Calculated properties

formula, symmetry, case, method, remark, result
Pt2Pd2Zn, #71, -, DFT-r2SCAN, without LO-TO splitting, highest zone-center phonon 209 cm-1
KHBr2, R-3m, on the lattice of KHCl2, optPBE-vdW, -, lowest optical phonon at the zone centre (negative if imaginary) 75.59 cm⁻¹
Sr2ScRuO6, #225, -, DFT-HSE06, not the ground state, density 5.486 g/cm³; mean distance to the nearest neighbour 2.116 Å; lattice constant a 7.964 Å; mean distance from the Sr site to its 12 nearest neighbours 2.817 Å
CsNaMoCl6, P312, -1.2% biaxial strain in the (0001) plane, DFT-r2SCAN, -, lattice constant a 6.748 Å; lattice constant c 7.720 Å; density 2.534 g/cm³; mean distance to the nearest neighbour 2.554 Å; shortest distance from Na to its first shell of neighbours 2.761 Å; longest distance from Na to its first shell of neighbours 2.761 Å
Ga3AlPN3, #6, "ε_[100] = +1.6%, uniaxial", DFT-HSE06, -, theoretical band gap 0.64 eV
ordered AlP0.5As0.5, #26, "ε_[100] = +1.5%, uniaxial", DFT-PBEsol, -, volume 21.8 Å³/atom
TaPt2S3TeSe2, #8, -, HSE06+D3(BJ), -, density of states within about 0.4 eV of the Fermi level 0.273 states/eV per atom; energy of mixing from TaPt2S3Se3 and TaPt2S3Te3 in the Cm structure -32.01 meV/atom
ordered SrSb2.5As0.5, #8, -, DFT-PBEsol, -, transverse speed of sound in a polycrystal 1.675 km/s; elastic Debye temperature 177.2 K
HfAu2, I4/mmm, -, DFT-PBEsol, -, formation energy -0.61 eV/atom
BaCuGe3, #107, -, PBEsol+SOC, -, density of states within about 0.2 eV of the Fermi level 0.209 states/eV per atom
PdSb2, Pnnm, +1.2% uniaxial strain along [010], WC, -, "density of states within about 0.2 eV of the Fermi level 0.400 states/eV per atom; energy relative to the unstrained cell 1.541 meV/atom; uniaxial stress, positive in tension 1.544 GPa"
Mg4ZnO5, R-3m, at 3 GPa, TASK, -, theoretical smallest direct gap 5.487 eV
S, P3221, -0.75% uniaxial strain along [0001], rVV10, doubtful: it relaxed to a cell whose proportions differ from the given one's by over 8%, "energy relative to the unstrained cell 0.553 meV/atom; uniaxial stress, positive in tension -0.932 GPa"
InGaAsBi, #156, same cell size and shape as InGaPBi, DFT-HSE06, without LO-TO splitting, highest zone-center phonon 254 cm-1
PtNi2Al3, #123, -, DFT-PBEsol, -, lowest optical phonon at the zone centre (negative if imaginary) 92.40 cm⁻¹
YO2, C2/m, on the lattice of LaO2, CAM-B3LYP, -, theoretical smallest direct gap 8.815 eV